Computed values

crystal; symmetry; functional; result
Br2F4NaSb; P42/m; DFT (r2SCAN); calculated direct gap Eg^dir 3.23 eV
CMo2Si2Th; P4/mmm; r2SCAN, for the best-conducting or the mean polarisation; lowest plasmon energy ħω_p (highest-conductivity or averaged polarization) 17.55 eV
NaOCN; P63mc; DFT (r2SCAN); calculated direct gap Eg^dir 4.99 eV
BiF5Rb2; P4/mmm; DFT (r2SCAN); net magnetic moment μ 0.00 μB per atom